formula  case  functional  remark  EB(Ge 3d5/2) (adsorbate-free surface E_vac = 0, calibrated to one experimental line) [eV]  Ge 3d5/2 binding energy shift relative to the substrate peak [eV]
adsorbate-free Ge(100) with buckled Ge-Ge dimers in a p(2×2) arrangement  surface Ge atom (bonded to 3 Ge, and to N of the adsorbate; 0.5 Å below the adsorbate-free surface's top heavy atom) beside the adsorbed product of the step ZrCp(NMe2)3 → Zr(C5H5)(NMe2)2* + NMe2*, coverage 0.78 per nm²  PBEsol ΔSCF on r²SCAN+rVV10 geometries  its lab check passed, but had no case like this; a 3p hole stands in for the 3d one; the product may have lower forms  34.11  0.29